| Compound | Symmetry | Theory | Result |
|---|---|---|---|
| ordered AmZr0.5Ti0.5O3 | I4/m | r²SCAN+U | states at the Fermi level per eV per atom of its element (Am 6d) 0.005; states at the Fermi level per eV per atom of its element (Am 5f) 0.36; states at the Fermi level per eV per atom of its element (Zr 4d) 0.008; states at the Fermi level per eV per atom of its element (Ti 3d) 0.022; states at the Fermi level per eV per atom of its element (O 2p) 0.008 |
| KEuAg2Te4 | P4mm | r²SCAN+rVV10 | states at the Fermi level per eV per atom of its element (Ag 4d) 0.041; states at the Fermi level per eV per atom of its element (Eu 5d) 0.066; states at the Fermi level per eV per atom of its element (Eu 4f) 3.35; states at the Fermi level per eV per atom of its element (Te 5s) 0.011; states at the Fermi level per eV per atom of its element (Te 5p) 0.25 |
| Sr2RhAuIn4 | Amm2 | DFT-r2SCAN | states at the Fermi level per eV per atom of its element (Sr 4d) 0.35; states at the Fermi level per eV per atom of its element (Rh 4d) 0.47; states at the Fermi level per eV per atom of its element (Au 5d) 0.063; states at the Fermi level per eV per atom of its element (In 5s) 0.054; states at the Fermi level per eV per atom of its element (In 5p) 0.42 |
| Ta2S8At | I422 | r²SCAN+rVV10 | states at the Fermi level per eV per atom of its element (Ta 5d) 0.15; states at the Fermi level per eV per atom of its element (S 3p) 0.029; states at the Fermi level per eV per atom of its element (At 6p) 0.72 |
| Sc6MgBi2 | P-62m | DFT-r2SCAN | states at the Fermi level per eV per atom of its element (Sc 3d) 1.07; states at the Fermi level per eV per atom of its element (Bi 6s) 0.003; states at the Fermi level per eV per atom of its element (Bi 6p) 0.043 |
| VFe4Au | F-43m | DFT-r2SCAN | states at the Fermi level per eV per atom of its element (V 3d) 0.64; states at the Fermi level per eV per atom of its element (Fe 3d) 0.68; states at the Fermi level per eV per atom of its element (Au 5d) 0.14 |
| Y6PdZn | I4/mmm | DFT-r2SCAN | states at the Fermi level per eV per atom of its element (Y 4d) 1.00; states at the Fermi level per eV per atom of its element (Pd 4d) 0.30; states at the Fermi level per eV per atom of its element (Zn 3d) 0.014 |
| Ba3Ga8 | Immm | DFT-r2SCAN | states at the Fermi level per eV per atom of its element (Ba 5d) 0.38; states at the Fermi level per eV per atom of its element (Ga 4s) 0.027; states at the Fermi level per eV per atom of its element (Ga 4p) 0.31 |
| Ca2HfTiAs4 | P2/m | DFT-r2SCAN | states at the Fermi level per eV per atom of its element (Ca 3d) 0.093; states at the Fermi level per eV per atom of its element (Hf 5d) 0.18; states at the Fermi level per eV per atom of its element (Ti 3d) 0.43; states at the Fermi level per eV per atom of its element (As 4s) 0.001; states at the Fermi level per eV per atom of its element (As 4p) 0.11 |
| La3NiWO6S3 | P63/m | DFT-r2SCAN | states at the Fermi level per eV per atom of its element (La 5d) 0.016; states at the Fermi level per eV per atom of its element (La 4f) 0.008; states at the Fermi level per eV per atom of its element (Ni 3d) 0.35; states at the Fermi level per eV per atom of its element (W 5d) 0.006; states at the Fermi level per eV per atom of its element (O 2p) 0.007; states at the Fermi level per eV per atom of its element (S 3p) 0.23 |
| CaSn5 | P6/mmm | DFT-r2SCAN | states at the Fermi level per eV per atom of its element (Ca 3d) 0.27; states at the Fermi level per eV per atom of its element (Sn 5s) 0.075; states at the Fermi level per eV per atom of its element (Sn 5p) 0.37 |
| Nb3Ni2Pt3 | Immm | DFT-r2SCAN | states at the Fermi level per eV per atom of its element (Nb 4d) 1.05; states at the Fermi level per eV per atom of its element (Ni 3d) 0.90; states at the Fermi level per eV per atom of its element (Pt 5d) 0.38 |
| Sc5Rh4Ga | P4/mmm | DFT-r2SCAN | states at the Fermi level per eV per atom of its element (Sc 3d) 0.28; states at the Fermi level per eV per atom of its element (Rh 4d) 0.26; states at the Fermi level per eV per atom of its element (Ga 4s) 0.036; states at the Fermi level per eV per atom of its element (Ga 4p) 0.23 |
| CaMgPd2Ge2 | P-3m1 | DFT-r2SCAN | states at the Fermi level per eV per atom of its element (Ca 3d) 0.39; states at the Fermi level per eV per atom of its element (Pd 4d) 0.25; states at the Fermi level per eV per atom of its element (Ge 4s) 0.029; states at the Fermi level per eV per atom of its element (Ge 4p) 0.69 |
| Ni2TaIn | P4/mmm | DFT-r2SCAN | states at the Fermi level per eV per atom of its element (Ni 3d) 0.35; states at the Fermi level per eV per atom of its element (Ta 5d) 0.72; states at the Fermi level per eV per atom of its element (In 5s) 0.036; states at the Fermi level per eV per atom of its element (In 5p) 0.16 |
| Pt9In2Ga | P4/mmm | DFT-r2SCAN | states at the Fermi level per eV per atom of its element (Pt 5d) 0.82; states at the Fermi level per eV per atom of its element (In 5s) 0.17; states at the Fermi level per eV per atom of its element (In 5p) 0.10; states at the Fermi level per eV per atom of its element (Ga 4s) 0.13; states at the Fermi level per eV per atom of its element (Ga 4p) 0.12 |
| Ti2BiS | R-3m | DFT-r2SCAN | states at the Fermi level per eV per atom of its element (Ti 3d) 1.29; states at the Fermi level per eV per atom of its element (Bi 6s) 0.011; states at the Fermi level per eV per atom of its element (Bi 6p) 0.32; states at the Fermi level per eV per atom of its element (S 3p) 0.025 |
| MgZrBi | P4/nmm | DFT-r2SCAN | states at the Fermi level per eV per atom of its element (Zr 4d) 0.62; states at the Fermi level per eV per atom of its element (Bi 6s) 0.001; states at the Fermi level per eV per atom of its element (Bi 6p) 0.044 |
| Fe | Fd-3m | DFT-r2SCAN | states at the Fermi level per eV per atom of its element (Fe 3d) 0.13 |
| KCoNpS3 | P21/m | DFT-r2SCAN | states at the Fermi level per eV per atom of its element (Co 3d) 0.34; states at the Fermi level per eV per atom of its element (Np 6d) 0.032; states at the Fermi level per eV per atom of its element (Np 5f) 0.67; states at the Fermi level per eV per atom of its element (S 3p) 0.025 |
| La2GaBi4 | P-4m2 | r²SCAN+rVV10 | states at the Fermi level per eV per atom of its element (La 5d) 0.28; states at the Fermi level per eV per atom of its element (La 4f) 0.068; states at the Fermi level per eV per atom of its element (Ga 4s) 0.078; states at the Fermi level per eV per atom of its element (Ga 4p) 0.15; states at the Fermi level per eV per atom of its element (Bi 6s) 0.030; states at the Fermi level per eV per atom of its element (Bi 6p) 0.23 |
| trinickel diarsenide | Ibam | DFT-r2SCAN | states at the Fermi level per eV per atom of its element (Ni 3d) 0.46; states at the Fermi level per eV per atom of its element (As 4s) 0.043; states at the Fermi level per eV per atom of its element (As 4p) 0.32 |
| TlUTiTe5 | Pmma | r²SCAN+rVV10 | states at the Fermi level per eV per atom of its element (Tl 6s) 0.003; states at the Fermi level per eV per atom of its element (Tl 6p) 0.034; states at the Fermi level per eV per atom of its element (U 6d) 0.10; states at the Fermi level per eV per atom of its element (U 5f) 0.88; states at the Fermi level per eV per atom of its element (Ti 3d) 0.32; states at the Fermi level per eV per atom of its element (Te 5s) 0.008 |
| Na2Cu2S3 | C2/m | DFT-r2SCAN | states at the Fermi level per eV per atom of its element (Cu 3d) 0.81; states at the Fermi level per eV per atom of its element (S 3p) 0.77 |
| Sr3MgGa2 | P4/mmm | DFT-r2SCAN | states at the Fermi level per eV per atom of its element (Sr 4d) 0.55; states at the Fermi level per eV per atom of its element (Ga 4s) 0.024; states at the Fermi level per eV per atom of its element (Ga 4p) 0.72 |
| ordered ZnIn1.5Ga3.5 | P2/m | DFT-r2SCAN | states at the Fermi level per eV per atom of its element (Zn 3d) 0.014; states at the Fermi level per eV per atom of its element (In 5s) 0.13; states at the Fermi level per eV per atom of its element (In 5p) 0.28; states at the Fermi level per eV per atom of its element (Ga 4s) 0.082; states at the Fermi level per eV per atom of its element (Ga 4p) 0.33 |
| La6Sb2As3Te | C2/m | r²SCAN+rVV10 | states at the Fermi level per eV per atom of its element (Te 5s) 0.001; states at the Fermi level per eV per atom of its element (Te 5p) 0.042 |
| Sc2HfZr4 | R3m | DFT-r2SCAN | states at the Fermi level per eV per atom of its element (Sc 3d) 0.99; states at the Fermi level per eV per atom of its element (Hf 5d) 0.48; states at the Fermi level per eV per atom of its element (Zr 4d) 0.89 |
| LaScSn6 | P4/mmm | DFT-r2SCAN | states at the Fermi level per eV per atom of its element (La 5d) 0.50; states at the Fermi level per eV per atom of its element (La 4f) 0.21; states at the Fermi level per eV per atom of its element (Sc 3d) 0.76; states at the Fermi level per eV per atom of its element (Sn 5s) 0.096; states at the Fermi level per eV per atom of its element (Sn 5p) 0.40 |
| ordered Hf0.5Zr0.5Cu3 | Pmm2 | DFT-r2SCAN | states at the Fermi level per eV per atom of its element (Hf 5d) 1.17; states at the Fermi level per eV per atom of its element (Zr 4d) 1.28; states at the Fermi level per eV per atom of its element (Cu 3d) 0.12 |
| La3Ni4Al7 | C2/m | DFT-r2SCAN | states at the Fermi level per eV per atom of its element (La 5d) 0.63; states at the Fermi level per eV per atom of its element (La 4f) 0.068; states at the Fermi level per eV per atom of its element (Ni 3d) 0.37; states at the Fermi level per eV per atom of its element (Al 3p) 0.36 |
| CaLaIrCu | Amm2 | DFT-r2SCAN | states at the Fermi level per eV per atom of its element (Ca 3d) 0.32; states at the Fermi level per eV per atom of its element (La 5d) 0.75; states at the Fermi level per eV per atom of its element (La 4f) 0.061; states at the Fermi level per eV per atom of its element (Ir 5d) 0.33; states at the Fermi level per eV per atom of its element (Cu 3d) 0.062 |